Calculated properties

We ran r2SCAN meta-GGA on NaAg2AuS2 (C2/m) and found that its average volume per atom is 25.3 Å^3/atom.